monoclinic VTiO4 (P21/c, No. 14) was studied in r2SCAN+U, where its single-crystal elastic constant C46 equals -50.2 GPa.
tetragonal GaAuAg6 (P4/mmm, No. 123) was studied in r2SCAN, where its single-crystal elastic constant C11 equals 148 GPa, its single-crystal elastic constant C12 equals 73.5 GPa, its single-crystal elastic constant C13 equals 98.9 GPa, its single-crystal elastic constant C33 equals 124 GPa, its single-crystal elastic constant C44 equals 41.6 GPa and its single-crystal elastic constant C66 equals 15.8 GPa.
Within r2SCAN, orthorhombic Ir4RuFe (Pmmm, No. 47) is found to have a single-crystal elastic constant C44 of 210 GPa, a single-crystal elastic constant C55 of 111 GPa and a single-crystal elastic constant C66 of 240 GPa.
Within r2SCAN, Ba2PdPt3Ga4 (P-4m2) is found to have a single-crystal elastic constant C11 of 125 GPa, a single-crystal elastic constant C12 of 65.5 GPa, a single-crystal elastic constant C13 of 76.6 GPa, a single-crystal elastic constant C33 of 110 GPa, a single-crystal elastic constant C44 of 33.6 GPa and a single-crystal elastic constant C66 of 2.9 GPa.
Ba6SnO2 (C2/m) was studied in r2SCAN+rVV10 (remark: elastically unstable), where its single-crystal elastic constant C44 equals -5.6 GPa, its single-crystal elastic constant C55 equals 6.0 GPa, its single-crystal elastic constant C66 equals 14.6 GPa, its single-crystal elastic constant C15 equals -1.0 GPa, its single-crystal elastic constant C25 equals 0.7 GPa and its single-crystal elastic constant C35 equals 2.7 GPa.
rhombohedral ZnFe8Nb3 (R3m, No. 160) was studied in r2SCAN, where its single-crystal elastic constant C11 equals 285 GPa, its single-crystal elastic constant C12 equals 99.9 GPa, its single-crystal elastic constant C13 equals 85.6 GPa, its single-crystal elastic constant C33 equals 302 GPa, its single-crystal elastic constant C44 equals 86.9 GPa and its single-crystal elastic constant C14 equals -19.0 GPa.
Mg3PtO2(BO3)2 (C2/m) was studied in r2SCAN, where its single-crystal elastic constant C44 equals 53.4 GPa, its single-crystal elastic constant C55 equals 103 GPa, its single-crystal elastic constant C66 equals 46.9 GPa, its single-crystal elastic constant C15 equals -9.8 GPa, its single-crystal elastic constant C25 equals -12.3 GPa and its single-crystal elastic constant C35 equals 15.4 GPa.
Within r2SCAN, monoclinic Au3GeP7 (P21/m, No. 11) is found to have a single-crystal elastic constant C44 of 38.4 GPa, a single-crystal elastic constant C55 of 34.4 GPa, a single-crystal elastic constant C66 of 61.7 GPa, a single-crystal elastic constant C15 of 15.3 GPa, a single-crystal elastic constant C25 of -13.6 GPa and a single-crystal elastic constant C35 of 4.8 GPa.
cubic Hg2Sb2O7 (mercury pyroantimonate) (Fd-3m, No. 227) was studied in r2SCAN, where its single-crystal elastic constant C11 equals 277 GPa, its single-crystal elastic constant C12 equals 128 GPa and its single-crystal elastic constant C44 equals 85.9 GPa.
Within r2SCAN, alpha-magnesium pyrovanadate is found to have a single-crystal elastic constant C46 of 0.7 GPa.
NbAu2Zn3 (P4/mmm) was studied in r2SCAN, where its single-crystal elastic constant C11 equals 204 GPa, its single-crystal elastic constant C12 equals 99.0 GPa, its single-crystal elastic constant C13 equals 135 GPa, its single-crystal elastic constant C33 equals 145 GPa, its single-crystal elastic constant C44 equals 63.8 GPa and its single-crystal elastic constant C66 equals 26.9 GPa.
Within r2SCAN+rVV10, triclinic CsS3 (P-1, No. 2) is found to have a single-crystal elastic constant C45 of -1.0 GPa, a single-crystal elastic constant C46 of 0.0 GPa and a single-crystal elastic constant C56 of -1.8 GPa.
tetragonal NiZnMg14O16 (P4/mmm, No. 123) was studied in r2SCAN+U, where its single-crystal elastic constant C11 equals 311 GPa, its single-crystal elastic constant C12 equals 102 GPa, its single-crystal elastic constant C13 equals 100 GPa, its single-crystal elastic constant C33 equals 312 GPa, its single-crystal elastic constant C44 equals 147 GPa and its single-crystal elastic constant C66 equals 148 GPa.
black dioptase (copper(II) metasilicate) (R-3, No. 148) was studied in r2SCAN, where its single-crystal elastic constant C15 equals 5.8 GPa.
Within r2SCAN, orthorhombic ZnNi4Y (Cmmm, No. 65) is found to have a single-crystal elastic constant C44 of 51.0 GPa, a single-crystal elastic constant C55 of 88.1 GPa and a single-crystal elastic constant C66 of 57.1 GPa.
Within r2SCAN, rhombohedral AlAgMg6Ba2 (R-3m, No. 166) is found to have a single-crystal elastic constant C11 of 55.5 GPa, a single-crystal elastic constant C12 of 20.0 GPa, a single-crystal elastic constant C13 of 21.6 GPa, a single-crystal elastic constant C33 of 50.8 GPa, a single-crystal elastic constant C44 of 27.5 GPa and a single-crystal elastic constant C14 of -7.4 GPa.
Within r2SCAN, tetragonal CuVTi2 (P4/mmm, No. 123) is found to have a single-crystal elastic constant C11 of 166 GPa, a single-crystal elastic constant C12 of 104 GPa, a single-crystal elastic constant C13 of 111 GPa, a single-crystal elastic constant C33 of 158 GPa, a single-crystal elastic constant C44 of 69.2 GPa and a single-crystal elastic constant C66 of 69.6 GPa.
Within r2SCAN+rVV10, β-silver(I) iodate is found to have a single-crystal elastic constant C11 of 54.0 GPa, a single-crystal elastic constant C12 of 24.3 GPa, a single-crystal elastic constant C13 of 34.6 GPa, a single-crystal elastic constant C22 of 67.9 GPa, a single-crystal elastic constant C23 of 47.9 GPa and a single-crystal elastic constant C33 of 80.0 GPa.
tetragonal AlIn4Mg3Sr2 (P-4m2, No. 115) was studied in r2SCAN, where its single-crystal elastic constant C11 equals 65.3 GPa, its single-crystal elastic constant C12 equals 24.7 GPa, its single-crystal elastic constant C13 equals 29.7 GPa, its single-crystal elastic constant C33 equals 68.9 GPa, its single-crystal elastic constant C44 equals 24.3 GPa and its single-crystal elastic constant C66 equals 27.8 GPa.
Within r2SCAN, cubic RbSi (rubidium monosilicide) (P-43n, No. 218) is found to have a single-crystal elastic constant C11 of 28.6 GPa, a single-crystal elastic constant C12 of 9.1 GPa and a single-crystal elastic constant C44 of 6.6 GPa.
orthorhombic Nb5Ta6Ti (Immm, No. 71) was studied in r2SCAN, where its single-crystal elastic constant C11 equals 249 GPa, its single-crystal elastic constant C12 equals 153 GPa, its single-crystal elastic constant C13 equals 147 GPa, its single-crystal elastic constant C22 equals 247 GPa, its single-crystal elastic constant C23 equals 148 GPa and its single-crystal elastic constant C33 equals 255 GPa.
Within r2SCAN, orthorhombic In3Y2Ge3 (Pmmm, No. 47) is found to have a single-crystal elastic constant C11 of 97.2 GPa, a single-crystal elastic constant C12 of 60.6 GPa, a single-crystal elastic constant C13 of 49.3 GPa, a single-crystal elastic constant C22 of 93.5 GPa, a single-crystal elastic constant C23 of 52.1 GPa and a single-crystal elastic constant C33 of 111 GPa.
Within r2SCAN, monoclinic Cu3Pt3Pd2 (C2/m, No. 12) is found to have a single-crystal elastic constant C11 of 296 GPa, a single-crystal elastic constant C12 of 135 GPa, a single-crystal elastic constant C13 of 180 GPa, a single-crystal elastic constant C22 of 280 GPa, a single-crystal elastic constant C23 of 180 GPa and a single-crystal elastic constant C33 of 271 GPa.
rhombohedral Mg17Ca2 (R-3m, No. 166) was studied in r2SCAN, where its single-crystal elastic constant C11 equals 69.4 GPa, its single-crystal elastic constant C12 equals 19.4 GPa, its single-crystal elastic constant C13 equals 16.3 GPa, its single-crystal elastic constant C33 equals 74.9 GPa, its single-crystal elastic constant C44 equals 21.9 GPa and its single-crystal elastic constant C14 equals -0.9 GPa.
Within r2SCAN, orthorhombic RuLaC2 (Cmcm, No. 63) is found to have a single-crystal elastic constant C11 of 384 GPa, a single-crystal elastic constant C12 of 75.9 GPa, a single-crystal elastic constant C13 of 130 GPa, a single-crystal elastic constant C22 of 256 GPa, a single-crystal elastic constant C23 of 58.6 GPa and a single-crystal elastic constant C33 of 304 GPa.
MgHf2Ga2 (P4/mbm) was studied in r2SCAN, where its single-crystal elastic constant C11 equals 187 GPa, its single-crystal elastic constant C12 equals 51.0 GPa, its single-crystal elastic constant C13 equals 95.8 GPa, its single-crystal elastic constant C33 equals 147 GPa, its single-crystal elastic constant C44 equals 113 GPa and its single-crystal elastic constant C66 equals 97.0 GPa.
Within r2SCAN, orthorhombic Ba(ClO3)2 (barium chlorate) (Fdd2, No. 43) is found to have a single-crystal elastic constant C11 of 48.6 GPa, a single-crystal elastic constant C12 of 22.2 GPa, a single-crystal elastic constant C13 of 24.6 GPa, a single-crystal elastic constant C22 of 61.9 GPa, a single-crystal elastic constant C23 of 26.0 GPa and a single-crystal elastic constant C33 of 37.7 GPa.
tetragonal GaCr4 (I4/m, No. 87) was studied in r2SCAN, where its single-crystal elastic constant C11 equals 249 GPa, its single-crystal elastic constant C12 equals 11.4 GPa, its single-crystal elastic constant C13 equals 45.8 GPa, its single-crystal elastic constant C33 equals 259 GPa, its single-crystal elastic constant C44 equals 133 GPa and its single-crystal elastic constant C66 equals 97.6 GPa.
Y2AgAu2 (P4/mbm) was studied in r2SCAN, where its single-crystal elastic constant C11 equals 112 GPa, its single-crystal elastic constant C12 equals 80.5 GPa, its single-crystal elastic constant C13 equals 73.7 GPa, its single-crystal elastic constant C33 equals 113 GPa, its single-crystal elastic constant C44 equals 30.3 GPa and its single-crystal elastic constant C66 equals 31.5 GPa.
hexagonal In6Ag3Ba2 (P-62m, No. 189) was studied in r2SCAN, where its single-crystal elastic constant C11 equals 72.7 GPa, its single-crystal elastic constant C12 equals 40.6 GPa, its single-crystal elastic constant C13 equals 31.2 GPa, its single-crystal elastic constant C33 equals 63.2 GPa and its single-crystal elastic constant C44 equals 18.3 GPa.
Within r2SCAN+rVV10, C15H12ClN3O (P-1) is found to have a single-crystal elastic constant C24 of 0.3 GPa, a single-crystal elastic constant C25 of 0.5 GPa, a single-crystal elastic constant C26 of 8.6 GPa, a single-crystal elastic constant C34 of -3.3 GPa, a single-crystal elastic constant C35 of -4.0 GPa and a single-crystal elastic constant C36 of 1.0 GPa.
orthorhombic IrTaS4 (Pmn21, No. 31) was studied in r2SCAN+rVV10, where its single-crystal elastic constant C44 equals 4.3 GPa, its single-crystal elastic constant C55 equals 17.7 GPa and its single-crystal elastic constant C66 equals 57.8 GPa.